r²SCAN run on CaLa5Al3 in P63/mcm finished: nearest neighbours (La–Al) = 3.15 Å, nearest neighbours (Ca–Ca) = 3.51 Å, nearest neighbours (La–La) = 3.51 Å
r²SCAN+rVV10 run on LuMnInSe₃ in No. 63 finished: nearest neighbours (Mn–Se) = 2.47 Å, nearest neighbours (Lu–Se) = 2.81 Å, nearest neighbours (In–Se) = 3.27 Å